[RPBE//rev-vdW-DF2] CCHCHCCHC* → CCHCHC* + CHC* on Ni(111) (remark: not checked against measurements): ΔE of reaction with adsorbates at infinite separation = 0.37 eV
[PBE0-D3(BJ)//ωB97X-D3(BJ)] dissociative electron ionisation of an isolated Mo(NH2)4 molecule into Mo(NH2)3⁺, neutral NH2 and 2 outgoing electrons (remark: not checked against measurements): thermochemical onset at 0 K = 9.51 eV
[ωB97M-V//ωB97X-D3(BJ)] gaseous IrO2F2⁻, anion of: difluorodioxoiridium: ground state multiplicity M = 1
[r2SCAN with semicore states] low-density amorphous InGaZnO4 (5.53 g/cm³), Zn atom (bonded to 5 O at 1.95 to 2.31 Å), defect-free quenched configuration #2 (remark: such values missed their lab check; a learned potential made the glass): ⁶⁷Zn quadrupole coupling C_Q (eQV_zz/h) = -22.7 MHz
[transition-state theory on HSE06-D3(BJ)//r2SCAN+rVV10 with a CCSD(T) cluster correction] Si(100)-(2×1), with one H on each dimer atom, etch step (*O)(*Si)(*SiH)SiF + HF(g) + H2O(g) → (*Si)(*SiH)SiF2···*OH + H2O(g) (HF adding across the Si-O back bond, with H2O as the proton's relay; O inserted in one of its back bonds), 1.18 nm² cell (remark: r2SCAN+rVV10 missed its lab check on barriers; the products lie above the transition state): common logarithm of the rate coefficient in s⁻¹ for crossing the barrier from the adsorbed state at 25 °C = -3.3, common logarithm of the rate coefficient in s⁻¹ for crossing the barrier from the adsorbed state at 250 °C = 2.8, common logarithm of the rate coefficient in s⁻¹ for crossing the barrier from the adsorbed state at 600 °C = 6.0
[r2SCAN] a-In–Ga–Zn–O with cation ratio In:Ga:Zn = 1:3:6, Zn atom (neighbours O at 1.87, 1.88 and 1.94 Å; H at 1.66 Å; nearest metal Zn at 3.06 Å; 1.66 Å from the defect) at interstitial H (charge 0; as H on metal; nearest metals Zn at 1.7 Å, Zn at 1.7 Å, Zn at 2.8 Å, Zn at 3.0 Å and Zn at 3.1 Å) (remark: a learned potential made the glass; the structure isn't a minimum in HSE06; the isotropic part lacks core polarization; this form is never the stable one in HSE06): contact hyperfine coupling to the Zn-67 nucleus = -36.2 MHz, principal ⁶⁷Zn HFCC (smallest in magnitude) = -19.4 MHz, intermediate-magnitude principal value of the ⁶⁷Zn hyperfine tensor = -38.2 MHz, largest-magnitude principal component of the zinc-67 hyperfine interaction = -50.9 MHz
[dielectric-dependent r2SCAN hybrid on r2SCAN geometries] cubic InP [F-43m, no. 216], interstitial H at the core of the 90° Shockley partial dislocation with P core atoms, Burgers vector 1/6⟨112⟩, line along ⟨110⟩, glide plane (111), core structure: glide set, with the double-period reconstruction, one defect per 16.7 Å of line (remark: the same calculation in r2SCAN missed its lab check in Si; includes the potential of a charged line, which depends on the cell): binding energy to the dislocation (positive = attractive) for a mid-gap Fermi level, charge state -1 at the core and +1 in the bulk = 0.72 eV
[r2SCAN-D4//ωB97X-D3(BJ)] GeF2 + F⁻ channel of DEA to gaseous GeF3 (remark: not checked against measurements): thermochemical onset at 0 K = -0.23 eV